PET-OMat-S (machine-learned potential) gives orthorhombic CaNi2O3 (space group Immm) a compression modulus of 147 GPa.

LDA gives rhombohedral zirconium diselenide (space group R-3m) (constrained to the SnSe2 lattice) a compression modulus of 35 GPa.

PBEsol gives SrCaMgPAs (space group Cmc21) a compression modulus of 46 GPa.

SG4 gives cubic Ir7Sn (space group Fm-3m) a compression modulus of 346 GPa.

SevenNet-0 (machine-learned potential) gives monoclinic Ga2In2P3Sb (space group Cm) a compression modulus of 49 GPa.

rVV10 predicts that cubic uranium monobismuthide (space group Pm-3m) has a compression modulus of 69 GPa.

PET-MAD-S 1.6+D3(BJ) (machine-learned potential) gives monoclinic Cl6InLu (space group C2/m) a compression modulus of 15 GPa.

PBEsol gives CuBiTe (space group C2/c) a compression modulus of 44 GPa.

PBEsol gives platinum a compression modulus of 289 GPa. Experiment gives Pt (Fm-3m) a bulk modulus of 278.3 GPa (fcc).

MACE-MPA-0 (machine-learned potential) gives trigonal Hg5MgS3Te3 (space group P3m1) a compression modulus of 39 GPa.

MACE-MPA-0 (machine-learned potential) gives Zr6AlSnC2 (space group Fm-3m) a compression modulus of 130 GPa.

HSE06 gives tetragonal Hf2Sn (space group I4/mmm) a compression modulus of 119 GPa.

PBEsol predicts that chalcopyrite CdSnAs2 (space group I-42d) has a compression modulus of 55 GPa.

MACE-MPA-0 (machine-learned potential) predicts that IrCo2Cu2Al5 (space group C2/m) has a compression modulus of 140 GPa.

SevenNet-l3i5 (machine-learned potential) predicts that rhombohedral B2BaGeO6 (space group R-3) has a compression modulus of 111 GPa.

PET-OMat-S (machine-learned potential) predicts that W2PdPtNi2 (space group P4mm) has a compression modulus of 232 GPa.